Computed values

DFT-r2SCAN gives BaIn2Ga2 (space group I4/mmm) a formation energy of -0.51 eV/atom.
DFT-PBEsol predicts that Fe3Co2Ni (space group P4mm) has a bulk modulus of 165 GPa.
OFR2 gives Nb4Co4SiGe3 (space group P-43m) an electron effective mass of 0.26 m_e.
N12-SX predicts that RbK2Ag3C6 (space group C2/m) has a calculated band gap of 3.31 eV.
DFT-PBEsol gives the (1 1 0) surface plane of TiVMoCo (space group F-43m) (8.4 Å film) a surface energy of 2.78 J/m2.
DFT-PBEsol predicts that Sr4PbO6 (space group R-3c) has an onset of strong absorption (10 per μm) of 3.014 eV, a reflectance at 589 nm of 16.41 %, a refractive index at 589 nm of 2.362, an extinction coefficient at 589 nm of 0.008, a refractive index at 193 nm of 2.166 and an extinction coefficient at 193 nm of 1.074.
DFT-HSE06 predicts that Zn replacing Al (next to 4 Co and 4 Ti) in TiTaCo2Al4 (space group P4mm) (25% Zn) has a density of states within about 0.4 eV of the Fermi level of 0.456 states/eV per atom.
DFT-PBEsol predicts that a neutral Ga vacancy in Mn2FeGa (space group P4/mmm) (32-atom cell, from the pure elements) has a formation energy of 3.15 eV.
DFT-HSE06 gives MgRh2PtB (space group P4/mmm) a density of states within about 0.4 eV of the Fermi level of 0.465 states/eV per atom.
DFT-r2SCAN gives a neutral Se-site vacancy (next to 2 Cd and 2 Zn) in Mg2CdZn2Se5 (space group I-4m2) (30-atom cell, from the pure elements) a formation energy of 3.09 eV.
DFT-r2SCAN predicts that F replacing O (site 4 of 8) in NbWV2O8 (space group Cm) (1 in 24) has a density of states within about 0.4 eV of the Fermi level of 0.258 states/eV per atom, a spin polarisation near the Fermi level of 87.89 %, a net spin moment of the cell of 16 μB and a largest spin moment on one atom of 1.918 μB.
DFT-r2SCAN predicts that BaNi4Ga6 (space group P-6m2) has a lattice constant a of 7.043 Å and a lattice constant c of 4.008 Å.
r2SCAN+D3(BJ)-ATM gives the (11-20) surface of TaV3Ga2C2 (space group P3m1) (5.9 Å film) a density of states within about 0.2 eV of the Fermi level of 0.648 states/eV per atom.
LAK predicts that a neutral O-site vacancy (next to 1 Cd, 1 Mg and 2 Sn) in Mg3CdSn2O8 (space group Imm2) (28-atom cell) has a calculated widest gap near the Fermi level of 1.938 eV and a calculated gap between filled and empty levels of 1.938 eV.
DFT-r2SCAN predicts that Cu replacing Zn in FeZnO3 (space group R-3) (1 in 8) (remark: doubtful: the cells may differ in a second way, such as a distortion that only some of them made, so their differences needn't come from the stated change) has a density of states within about 0.4 eV of the Fermi level of 0.228 states/eV per atom, a spin polarisation near the Fermi level of 63.56 % and a largest spin moment on one atom of 3.931 μB.
AM05 gives HfNbPt2Ge2 (space group Pmn21) a density of states within about 0.4 eV of the Fermi level of 0.481 states/eV per atom.
DFT-PBEsol predicts that Ta3Ag2 (space group I4/mmm) has a formation energy of 0.11 eV/atom.
DFT-r2SCAN gives Sb substituting for Se (next to 4 Hg) in MgHg3Se2Te2 (space group Pmm2) (1 in 8) a lattice constant a of 4.504 Å, a lattice constant b of 4.475 Å, a lattice constant c of 12.71 Å, a mean distance from the doped site to its 4 nearest neighbours of 2.721 Å and a change in volume per atom of 0.865 %.
SOGGA predicts that Hf substituting for Hg in zinc-blende HgSe (space group F-43m) (1 in 16) has a calculated gap between filled and empty levels of 0.000 eV.
DFT-r2SCAN gives Ir replacing Ag in monoclinic silver(I) carbonate (12.5% Ir) a net spin moment of the cell of 2 μB.
DFT (LDA) gives the (0 0 1) surface plane of TaSn (space group P2_13) (13.5 Å film) a work function of 4.41 eV.
DFT-r2SCAN predicts that Ba2SrSn2Sb4 (space group C2/m) has a density of states within about 0.4 eV of the Fermi level of 0.261 states/eV per atom.
DFT-r2SCAN predicts that HfIrSb (space group P-42m) has a density of states within about 0.4 eV of the Fermi level of 0.245 states/eV per atom, a shear modulus (Hill average) of 69.34 GPa, a Young's modulus (Hill average) of 181.1 GPa, an elastic constant C11 of 258.3 GPa, an elastic constant C12 of 106.1 GPa and an elastic constant C13 of 106.0 GPa.
DFT-PBEsol gives YAg2GaAl (space group P4/nmm) a formation energy of -0.39 eV/atom.